First-principles data

[ωB97X-D3(BJ)] the gas-phase reaction MoOF4 + HOSiH2OSiH2OH → Mo(OSiH2OSiH2OH)(OH)F4, second reactant: a molecular model of a pair of neighbouring silanols; surface modeled: silica: Hirshfeld atomic charge q(Mo) in the product = 1.09 e
[r2SCAN+rVV10] (100) LiF surface, top Li atom (originally bonded to 5 F) carrying 1 Br (the surface has 1 F fewer), periodic surface cell, 1.18 nm² in area: atoms-in-molecules (AIM) Bader charge of Li = 0.91 e, outward movement of the Li atom = 0.11 Å, length of the shortest bond between Li and a surface atom = 1.87 Å, number of surface atoms still bonded to the Li atom = 4
[DFT (r2SCAN)] Cu at the coincidence interface of Rh(111) with Ta-terminated WC-type TaN(0001), most stable site, one solute atom per 1.00 nm², matched at 16:13 surface cells, rotated by 13.9°, TaN strained by 1.5% and 1.5% (remark: an idealized interface, with no sites tried inside the TaN): solute-to-nearest-Rh distance for the Cu solute = 2.59 Å, Bader charge on the Cu solute atom = 0.22 e, Hirshfeld magnetic moment of the copper solute = 0.00 Bohr magnetons, Voronoi volume V_V of solute Cu = 13.6 Å3
[DFT (r2SCAN)] hexagonal Rh5Y (space group No. 191) (remark: not checked against measurements; the lattice has imaginary phonons at 295 K in one or more functionals): total Fermi surface area, summed over both spins = 42.3 Å⁻², average carrier speed at the Fermi level = 4.41 ×10⁵ m/s, density of states at the Fermi level = 1.17 states/(eV atom)